[optB88-vdW] monoclinic RuCoIrNiSi8 (P2/m) (remark: doubtful: it includes the strain energy of another functional's geometry): ΔH_mix relative to RuCo2NiSi8 (Cmmm) and RuIr2NiSi8 (Cmmm) = 8.781 meV atom⁻¹